Calculated properties

[HSE06 on r2SCAN geometries] amorphous mixed oxide of indium, gallium and zinc in the atomic proportions 1:3:2, Ga atom (bonded to 4 O; 3.32 Å from the defect) at an O vacancy holding two H (charge +2; as one H on metal and a hydroxyl; the missing O was bonded to 2 Ga and 1 Zn; nearest metals Ga at 1.9 Å, Ga at 2.0 Å, Zn at 2.9 Å, Ga at 3.3 Å and Ga at 3.3 Å) (remark: such values missed their lab check; a learned potential made the glass): gallium-71 quadrupolar coupling C_Q = 22.9 MHz
[r2SCAN-D4//ωB97X-D3(BJ)] gas-phase dissociation Si(allyl)(OMe)3 → Si(OMe)3 + allyl (remark: not checked against measurements): 0 K bond dissociation energy = 3.03 eV